DFT results

cubic BaAl2 [Fd-3m, cubic] by r²SCAN -> shear modulus G 33.5 GPa, Young's modulus 80.3 GPa, transverse contraction ratio 0.20, ρ 4.13 g/cm^3, bulk modulus of elasticity 44.5 GPa, elastic anisotropy (universal index) 0.00